Calculations on an In atom (bonded to 6 O; 2.71 Å from the defect) at interstitial H (charge +1; as a hydroxyl; nearest metals In at 2.6 Å, In at 2.7 Å, In at 2.8 Å, Ga at 2.8 Å and In at 3.0 Å) in non-crystalline In–Ga–Zn oxide with [In]:[Ga]:[Zn] = 3:1:1 with r²SCAN (remark: not checked against measurements; a learned potential made the glass; without the cell's charged background, about 0.2 eV higher per unit of positive charge; with the core hole its sign may differ) yield an initial-state In 1s binding-energy shift (relative to its element's mean in the defect-free film) of 0.07 eV and an initial-state In 1s binding-energy shift (relative to the same atom without the defect) of 0.35 eV. Calculations on an In atom (neighbours O at 2.11, 2.15, 2.16, 2.17, 2.25 and 2.29 Å; nearest metal Zn at 2.95 Å) in non-crystalline In–Ga–Zn oxide with [In]:[Ga]:[Zn] = 5:1:6 (undefected host, quenched structure no. 2) with r²SCAN (remark: not checked against measurements; a learned potential made the glass) yield an initial-state In 1s binding-energy shift (relative to its element's mean in the defect-free film) of -0.08 eV. Calculations on an In atom (bonded to 6 O; 2.58 Å from the defect) at an O vacancy holding two H (charge +2; as one H on metal and a hydroxyl; the missing O was bonded to 1 In and 2 Ga; nearest metals Ga at 1.6 Å, Ga at 2.0 Å, In at 2.6 Å, Ga at 3.2 Å and Ga at 3.3 Å) in non-crystalline In–Ga–Zn oxide with [In]:[Ga]:[Zn] = 1:4:1 with r²SCAN (remark: not checked against measurements; a learned potential made the glass; without the cell's charged background, about 0.2 eV higher per unit of positive charge; with the core hole its sign may differ) yield an initial-state In 1s binding-energy shift (relative to its element's mean in the defect-free film) of -0.33 eV and an initial-state In 1s binding-energy shift (relative to the same atom without the defect) of -0.05 eV. Calculations on an In atom (bonded to 5 O and 1 H; to 5 O without the defect; 2.04 Å from the defect) at an O vacancy holding one H (charge +1; as H on metal; the missing O was bonded to 3 In; nearest metals In at 2.0 Å, In at 2.1 Å, In at 2.2 Å, In at 3.7 Å and In at 3.7 Å) in amorphous indium gallium oxide with an atomic In:Ga ratio of 3:1 with r²SCAN (remark: not checked against measurements; a learned potential made the glass; without the cell's charged background, about 0.2 eV higher per unit of positive charge; with the core hole its sign may differ) yield an initial-state In 1s binding-energy shift (relative to its element's mean in the defect-free film) of 0.27 eV and an initial-state In 1s binding-energy shift (relative to the same atom without the defect) of 0.59 eV. With r²SCAN, we obtain for an In atom (bonded to 5 O and 1 H; to 6 O without the defect; 1.96 Å from the defect) at an O vacancy holding one H (charge +1; as H on metal; the missing O was bonded to 2 In, 1 Ga and 1 Zn; nearest metals Zn at 1.8 Å, In at 2.0 Å, In at 2.1 Å, Ga at 2.8 Å and Ga at 3.5 Å) in non-crystalline In–Ga–Zn oxide with [In]:[Ga]:[Zn] = 3:1:2 (remark: not checked against measurements; a learned potential made the glass; without the cell's charged background, about 0.2 eV higher per unit of positive charge; with the core hole its sign may differ) an initial-state In 1s binding-energy shift (relative to its element's mean in the defect-free film) of 1.00 eV and an initial-state In 1s binding-energy shift (relative to the same atom without the defect) of 0.12 eV. Calculations on an In atom (bonded to 4 O; 3.84 Å from the defect) at an O vacancy (charge 0; the missing O was bonded to 3 In; nearest metals In at 1.7 Å, In at 2.0 Å, In at 2.6 Å, In at 3.8 Å and In at 3.8 Å) in In2O3 in the amorphous state with r²SCAN (remark: not checked against measurements; a learned potential made the glass; it may ionize in a larger cell; with the core hole its sign may differ) yield an initial-state In 1s binding-energy shift (relative to its element's mean in the defect-free film) of 0.43 eV and an initial-state In 1s binding-energy shift (relative to the same atom without the defect) of 0.10 eV. With r²SCAN, we obtain for an In atom (bonded to 5 O; 3.81 Å from the defect) at an O vacancy (charge +2; the missing O was bonded to 3 In; nearest metals In at 1.9 Å, In at 2.2 Å, In at 2.6 Å, In at 3.5 Å and In at 3.7 Å) in amorphous In-Ga-Zn oxide (In:Ga:Zn = 10:1:1) (remark: not checked against measurements; a learned potential made the glass; the structure isn't a minimum in HSE06; includes a lasting rearrangement of the glass; without the cell's charged background, about 0.2 eV higher per unit of positive charge; with the core hole its sign may differ) an initial-state In 1s binding-energy shift (relative to its element's mean in the defect-free film) of 0.12 eV and an initial-state In 1s binding-energy shift (relative to the same atom without the defect) of 0.01 eV. With r²SCAN, we obtain for an In atom (neighbours O at 2.05, 2.08, 2.13, 2.20 and 2.26 Å; nearest metal Zn at 3.10 Å; 2.15 Å from the defect) at an O vacancy (charge +2; the missing O was bonded to 2 In, 1 Ga and 1 Zn; nearest metals Ga at 2.0 Å, Zn at 2.0 Å, In at 2.2 Å, In at 2.7 Å and In at 2.8 Å) in amorphous InGaZnO4 of low density (5.53 g/cm³) (remark: not checked against measurements; a learned potential made the glass; without the cell's charged background, about 0.2 eV higher per unit of positive charge; with the core hole its sign may differ) an initial-state In 1s binding-energy shift (relative to its element's mean in the defect-free film) of 0.65 eV and an initial-state In 1s binding-energy shift (relative to the same atom without the defect) of 0.70 eV. Calculations on an In atom (neighbours O at 2.13, 2.16, 2.26, 2.41 and 2.44 Å; H at 1.89 Å; nearest metal In at 3.25 Å; 1.89 Å from the defect) at interstitial H (charge -1; as H on metal; nearest metals In at 1.9 Å, In at 2.0 Å, Zn at 2.5 Å, Ga at 2.7 Å and Zn at 3.1 Å) in non-crystalline In–Ga–Zn oxide with [In]:[Ga]:[Zn] = 2:2:1 with r²SCAN (remark: not checked against measurements; a learned potential made the glass; usually not the lowest form at this charge; includes a lasting rearrangement of the glass; without the cell's charged background, about 0.2 eV higher per unit of positive charge; with the core hole its sign may differ) yield an initial-state In 1s binding-energy shift (relative to its element's mean in the defect-free film) of 0.67 eV and an initial-state In 1s binding-energy shift (relative to the same atom without the defect) of 0.34 eV. With r²SCAN, we obtain for an In atom (bonded to 4 O and 1 H; to 4 O without the defect; 2.30 Å from the defect) at interstitial H (charge -1; as H on metal; nearest metals In at 1.8 Å, Ga at 2.1 Å, In at 2.3 Å, Ga at 3.3 Å and In at 3.4 Å) in amorphous In-Ga oxide (In:Ga = 1:1) (remark: not checked against measurements; a learned potential made the glass; usually not the lowest form at this charge; without the cell's charged background, about 0.2 eV higher per unit of positive charge; with the core hole its sign may differ) an initial-state In 1s binding-energy shift (relative to its element's mean in the defect-free film) of 0.11 eV and an initial-state In 1s binding-energy shift (relative to the same atom without the defect) of -0.11 eV. With r²SCAN, we obtain for an In atom (with a share of the trapped electrons; neighbours O at 2.12, 2.19, 2.26 and 2.32 Å; nearest metal Ga at 2.67 Å; 1.79 Å from the defect) at an O vacancy (charge 0; the missing O was bonded to 3 In and 1 Ga; nearest metals In at 1.8 Å, Ga at 1.9 Å, In at 2.6 Å, In at 3.4 Å and In at 3.6 Å) in non-crystalline In–Ga–Zn oxide with [In]:[Ga]:[Zn] = 2:1:1 (remark: not checked against measurements; a learned potential made the glass; with the core hole its sign may differ) an initial-state In 1s binding-energy shift (relative to its element's mean in the defect-free film) of 0.17 eV and an initial-state In 1s binding-energy shift (relative to the same atom without the defect) of 0.03 eV. Calculations on an In atom (with a share of the trapped electrons; neighbours O at 2.18, 2.18, 2.18 and 2.21 Å; nearest metal In at 2.82 Å; 1.88 Å from the defect) at an O vacancy holding one H (charge -1; as H on metal; the missing O was bonded to 2 In and 1 Ga; nearest metals In at 1.4 Å, In at 1.9 Å, Ga at 2.2 Å, In at 3.4 Å and In at 3.4 Å) in amorphous indium gallium oxide with an atomic In:Ga ratio of 2:1 with r²SCAN (remark: not checked against measurements; a learned potential made the glass; metals trap two of the electrons, and in HSE06 such forms are almost never as stable as charge +1; without the cell's charged background, about 0.2 eV higher per unit of positive charge; with the core hole its sign may differ) yield an initial-state In 1s binding-energy shift (relative to its element's mean in the defect-free film) of 0.27 eV and an initial-state In 1s binding-energy shift (relative to the same atom without the defect) of 0.59 eV. Calculations on an In atom (neighbours O at 2.06, 2.08, 2.09, 2.23 and 2.24 Å; nearest metal Zn at 3.21 Å; 2.33 Å from the defect) at an O vacancy (charge +2; the missing O was bonded to 2 In, 1 Ga and 1 Zn; nearest metals Ga at 2.3 Å, In at 2.3 Å, In at 2.5 Å, Zn at 2.7 Å and In at 3.6 Å) in non-crystalline In–Ga–Zn oxide with [In]:[Ga]:[Zn] = 4:1:1 with r²SCAN (remark: not checked against measurements; a learned potential made the glass; includes a lasting rearrangement of the glass; without the cell's charged background, about 0.2 eV higher per unit of positive charge; with the core hole its sign may differ) yield an initial-state In 1s binding-energy shift (relative to its element's mean in the defect-free film) of 0.14 eV and an initial-state In 1s binding-energy shift (relative to the same atom without the defect) of 0.55 eV. Calculations on an In atom (bonded to 5 O; 2.54 Å from the defect) at interstitial H (charge -1; as a hydroxyl; nearest metals Zn at 2.3 Å, In at 2.5 Å, Ga at 2.6 Å, In at 2.8 Å and In at 3.4 Å) in non-crystalline In–Ga–Zn oxide with [In]:[Ga]:[Zn] = 3:2:1 with r²SCAN (remark: not checked against measurements; a learned potential made the glass; it may ionize in a larger cell; metals trap two of the electrons, and in HSE06 such forms are almost never as stable as charge +1; without the cell's charged background, about 0.2 eV higher per unit of positive charge; with the core hole its sign may differ) yield an initial-state In 1s binding-energy shift (relative to its element's mean in the defect-free film) of 0.45 eV and an initial-state In 1s binding-energy shift (relative to the same atom without the defect) of -0.05 eV. Calculations on an In atom (with a share of the trapped electrons; neighbours O at 2.19, 2.24, 2.27, 2.29 and 2.40 Å; nearest metal In at 2.99 Å; 2.01 Å from the defect) at an O vacancy (charge 0; the missing O was bonded to 4 In; nearest metals In at 1.8 Å, In at 2.0 Å, In at 2.8 Å, In at 2.8 Å and In at 3.7 Å) in amorphous indium zinc oxide with an atomic In:Zn ratio of 5:1 with r²SCAN (remark: not checked against measurements; a learned potential made the glass; the structure isn't a minimum in HSE06; it may ionize in a larger cell; includes a lasting rearrangement of the glass; with the core hole its sign may differ) yield an initial-state In 1s binding-energy shift (relative to its element's mean in the defect-free film) of 0.10 eV and an initial-state In 1s binding-energy shift (relative to the same atom without the defect) of 0.28 eV. Calculations on an In atom (bonded to 5 O; 2.78 Å from the defect) at interstitial H (charge -1; as a hydroxyl; nearest metals Zn at 2.2 Å, Ga at 2.5 Å, Ga at 2.7 Å, In at 2.8 Å and Ga at 3.0 Å) in non-crystalline In–Ga–Zn oxide with [In]:[Ga]:[Zn] = 1:3:2 with r²SCAN (remark: not checked against measurements; a learned potential made the glass; it may ionize in a larger cell; metals trap two of the electrons, and in HSE06 such forms are almost never as stable as charge +1; includes a lasting rearrangement of the glass; without the cell's charged background, about 0.2 eV higher per unit of positive charge; with the core hole its sign may differ) yield an initial-state In 1s binding-energy shift (relative to its element's mean in the defect-free film) of -0.11 eV and an initial-state In 1s binding-energy shift (relative to the same atom without the defect) of 0.33 eV. Calculations on an In atom (bonded to 5 O; 2.88 Å from the defect) at an O vacancy holding one H (charge -1; as H on metal; the missing O was bonded to 1 In, 1 Ga and 1 Zn; nearest metals Ga at 1.4 Å, In at 1.8 Å, Zn at 2.2 Å, In at 3.2 Å and Zn at 3.3 Å) in non-crystalline In–Ga–Zn oxide with [In]:[Ga]:[Zn] = 4:2:3 with r²SCAN (remark: not checked against measurements; a learned potential made the glass; it may ionize in a larger cell; metals trap two of the electrons, and in HSE06 such forms are almost never as stable as charge +1; without the cell's charged background, about 0.2 eV higher per unit of positive charge; with the core hole its sign may differ) yield an initial-state In 1s binding-energy shift (relative to its element's mean in the defect-free film) of 0.08 eV and an initial-state In 1s binding-energy shift (relative to the same atom without the defect) of -0.17 eV. With r²SCAN, we obtain for an In atom (bonded to 6 O; 3.50 Å from the defect) at interstitial H (charge -1; as H on metal; nearest metals Zn at 1.6 Å, Ga at 1.8 Å, In at 3.0 Å, Zn at 3.5 Å and In at 3.5 Å) in non-crystalline In–Ga–Zn oxide with [In]:[Ga]:[Zn] = 2:1:2 (remark: not checked against measurements; a learned potential made the glass; usually not the lowest form at this charge; includes a lasting rearrangement of the glass; without the cell's charged background, about 0.2 eV higher per unit of positive charge; with the core hole its sign may differ) an initial-state In 1s binding-energy shift (relative to its element's mean in the defect-free film) of -0.02 eV and an initial-state In 1s binding-energy shift (relative to the same atom without the defect) of 0.09 eV. With r²SCAN, we obtain for an In atom (bonded to 4 O and 1 H; to 5 O without the defect; 1.84 Å from the defect) at interstitial H (charge -1; as H on metal; nearest metals Zn at 1.7 Å, In at 1.8 Å, In at 3.1 Å, Zn at 3.1 Å and In at 3.3 Å) in amorphous indium zinc oxide with an atomic In:Zn ratio of 1:1 (remark: not checked against measurements; a learned potential made the glass; usually not the lowest form at this charge; includes a lasting rearrangement of the glass; without the cell's charged background, about 0.2 eV higher per unit of positive charge; with the core hole its sign may differ) an initial-state In 1s binding-energy shift (relative to its element's mean in the defect-free film) of 0.03 eV and an initial-state In 1s binding-energy shift (relative to the same atom without the defect) of 0.17 eV. Calculations on an In atom (bonded to 5 O; to 6 O without the defect; 2.64 Å from the defect) at an O vacancy holding one H (charge +1; as H on metal; the missing O was bonded to 1 In, 2 Ga and 1 Zn; nearest metals Ga at 2.0 Å, Ga at 2.2 Å, Zn at 2.2 Å, In at 2.6 Å and Ga at 2.9 Å) in non-crystalline In–Ga–Zn oxide with [In]:[Ga]:[Zn] = 2:3:1 with r²SCAN (remark: not checked against measurements; a learned potential made the glass; includes a lasting rearrangement of the glass; without the cell's charged background, about 0.2 eV higher per unit of positive charge; with the core hole its sign may differ) yield an initial-state In 1s binding-energy shift (relative to its element's mean in the defect-free film) of 0.23 eV and an initial-state In 1s binding-energy shift (relative to the same atom without the defect) of 0.28 eV. Calculations on an In atom (bonded to 5 O; 3.99 Å from the defect) at interstitial H (charge -1; as H on metal; nearest metals Zn at 1.7 Å, Zn at 1.8 Å, Zn at 2.4 Å, Zn at 2.6 Å and Zn at 2.6 Å) in non-crystalline In–Ga–Zn oxide with [In]:[Ga]:[Zn] = 1:1:4 with r²SCAN (remark: not checked against measurements; a learned potential made the glass; usually not the lowest form at this charge; without the cell's charged background, about 0.2 eV higher per unit of positive charge; with the core hole its sign may differ) yield an initial-state In 1s binding-energy shift (relative to its element's mean in the defect-free film) of 0.04 eV and an initial-state In 1s binding-energy shift (relative to the same atom without the defect) of 0.02 eV. Calculations on an In atom (bonded to 5 O; 3.93 Å from the defect) at an O vacancy holding one H (charge -1; as H on metal; the missing O was bonded to 1 In and 3 Zn; nearest metals Zn at 1.8 Å, Zn at 2.2 Å, In at 2.3 Å, Zn at 2.5 Å and Zn at 3.1 Å) in amorphous In-Zn oxide (In:Zn = 1:5) with r²SCAN (remark: not checked against measurements; a learned potential made the glass; it may ionize in a larger cell; metals trap two of the electrons, and in HSE06 such forms are almost never as stable as charge +1; without the cell's charged background, about 0.2 eV higher per unit of positive charge; with the core hole its sign may differ) yield an initial-state In 1s binding-energy shift (relative to its element's mean in the defect-free film) of 0.37 eV and an initial-state In 1s binding-energy shift (relative to the same atom without the defect) of -0.21 eV.